First-principles data

GaAs (F-43m) at a substitutional Ti doping level of 6.9×10²⁰ cm⁻³ (Ga-site dopant fraction x = 3.12%), periodic array of neutral dopants, at the undoped r2SCAN lattice, site symmetry -42m, no spin-orbit coupling by LAK on r2SCAN geometries (remark: not checked against measurements; another form is close in energy, and other methods may prefer it) → calculated lowest majority-spin in-gap impurity band centre, E − E$_{VBM}$ 0.48 eV, calculated lower band edge of the lowest impurity band in the majority-spin channel inside the gap, above the valence-band top 0.43 eV, calculated maximum energy of the lowest majority-spin defect band in the gap above the valence band edge 0.51 eV, occupied fraction of the lowest majority-spin defect band in the energy gap 100 %, fraction on Ti of the lowest majority-spin impurity band in the gap 80 %, localisation on the atoms neighbouring Ti of the lowest majority-spin in-gap impurity band 4 %
4H-SiC:Mn (P63mc, [Mn] = 3.0×10²¹ cm⁻³, 6.25% of Si sites), periodic array of neutral dopants, site beside 4 C (quasi-cubic), at the undoped r2SCAN lattice, site symmetry 3m, no spin-orbit coupling by LAK on r2SCAN geometries (remark: not checked against measurements; another form is close in energy, and other methods may prefer it) → calculated lowest majority-spin in-gap impurity band centre, E − E$_{VBM}$ 1.14 eV, calculated lower band edge of the lowest impurity band in the majority-spin channel inside the gap, above the valence-band top 0.64 eV, calculated maximum energy of the lowest majority-spin defect band in the gap above the valence band edge 1.72 eV, occupied fraction of the lowest majority-spin defect band in the energy gap 94 %, fraction on Mn of the lowest majority-spin impurity band in the gap 58 %, localisation on the atoms neighbouring Mn of the lowest majority-spin in-gap impurity band 23 %
Si3Ge (P-4m2) with Mn on 2.08% of the Si sites (7.5×10²⁰ cm⁻³), ordered alloy, periodic array of neutral dopants, site beside 2 Si and 2 Ge, at the undoped r2SCAN lattice, site symmetry mm2, no spin-orbit coupling by LAK on r2SCAN geometries (remark: not checked against measurements; another form is close in energy, and other methods may prefer it; its carriers are neither clearly free nor bound; the valence band edge is ill-defined) → calculated lowest majority-spin in-gap impurity band centre, E − E$_{VBM}$ 0.17 eV, calculated lower band edge of the lowest impurity band in the majority-spin channel inside the gap, above the valence-band top 0.04 eV, calculated maximum energy of the lowest majority-spin defect band in the gap above the valence band edge 0.44 eV, occupied fraction of the lowest majority-spin defect band in the energy gap 89 %, fraction on Mn of the lowest majority-spin impurity band in the gap 24 %, localisation on the atoms neighbouring Mn of the lowest majority-spin in-gap impurity band 26 %
SnO$_2$ (P42/mnm) with a substitutional vanadium concentration of 1.1×10²¹ cm⁻³ (4.17% of the tin positions), periodic array of neutral dopants, at the undoped r2SCAN lattice, no spin-orbit coupling by TASK on r2SCAN geometries (remark: not checked against measurements) → calculated lowest majority-spin in-gap impurity band centre, E − E$_{VBM}$ 1.20 eV, calculated lower band edge of the lowest impurity band in the majority-spin channel inside the gap, above the valence-band top 1.19 eV, calculated maximum energy of the lowest majority-spin defect band in the gap above the valence band edge 1.20 eV, occupied fraction of the lowest majority-spin defect band in the energy gap 100 %, fraction on V of the lowest majority-spin impurity band in the gap 84 %, localisation on the atoms neighbouring V of the lowest majority-spin in-gap impurity band 6 %
4H-SiC:V (P63mc, [V] = 1.3×10²¹ cm⁻³, 2.78% of Si sites), periodic array of neutral dopants, site beside 4 C (quasi-cubic), at the undoped r2SCAN lattice, site symmetry m, no spin-orbit coupling by LAK on r2SCAN geometries (remark: not checked against measurements; another form is close in energy, and other methods may prefer it) → calculated lowest majority-spin in-gap impurity band centre, E − E$_{VBM}$ 1.15 eV, calculated lower band edge of the lowest impurity band in the majority-spin channel inside the gap, above the valence-band top 1.07 eV, calculated maximum energy of the lowest majority-spin defect band in the gap above the valence band edge 1.26 eV, occupied fraction of the lowest majority-spin defect band in the energy gap 100 %, fraction on V of the lowest majority-spin impurity band in the gap 82 %, localisation on the atoms neighbouring V of the lowest majority-spin in-gap impurity band 5 %